First-principles data

PbC5 [No. 156] by PET-MAD-S 1.6 (machine-learned potential) (remark: without LO-TO splitting) => maximum zone-center phonon frequency (no LO-TO splitting) 1173 cm-1
hexagonal BaVS3 by r2SCAN+rVV10 => net spin moment 0.20 μ_B/atom